monoclinic YbCuW$_{2}$O$_{8}$ (P2/c, monoclinic), 300 K by r²SCAN -> phononic part of the thermal conductivity 1.7 W/m·K, monoisotopic lattice thermal conductivity 1.7 W/m·K, lattice thermal conductivity κ$_{L}$ for 100 nm grains 1.5 W/m·K, thermal diffusivity due to phonons 0.67 mm²/s, C$_{V}$ 2.60 MJ/(m³ K), anharmonic linewidth/frequency (heat-capacity-weighted, %) 3.6
tetragonal PtAlCrO$_{6}$ (P4$_{2}$nm, tetragonal), 300 K by r²SCAN (remark: metallic, and in good metals electrons carry most of the heat; the lattice part leaves out scattering by electrons, so may be too high) -> phononic part of the thermal conductivity 31 W/m·K, monoisotopic lattice thermal conductivity 32 W/m·K, lattice thermal conductivity κ$_{L}$ for 100 nm grains 14 W/m·K, thermal diffusivity due to phonons 11 mm²/s, C$_{V}$ 2.96 MJ/(m³ K), anharmonic linewidth/frequency (heat-capacity-weighted, %) 0.69
orthorhombic-I zirconium(IV) oxide (Pbca, orthorhombic), 600 K by r²SCAN -> phononic part of the thermal conductivity 4.6 W/m·K, monoisotopic lattice thermal conductivity 4.7 W/m·K, lattice thermal conductivity κ$_{L}$ for 100 nm grains 4.1 W/m·K, thermal diffusivity due to phonons 1.4 mm²/s, C$_{V}$ 3.24 MJ/(m³ K), anharmonic linewidth/frequency (heat-capacity-weighted, %) 3.9
monoclinic Li$_{2}$CoGeS$_{4}$ (Pc, monoclinic), 300 K by r²SCAN -> phononic part of the thermal conductivity 9.7 W/m·K, monoisotopic lattice thermal conductivity 9.9 W/m·K, lattice thermal conductivity κ$_{L}$ for 100 nm grains 4.9 W/m·K, thermal diffusivity due to phonons 5.4 mm²/s, C$_{V}$ 1.82 MJ/(m³ K), anharmonic linewidth/frequency (heat-capacity-weighted, %) 1.1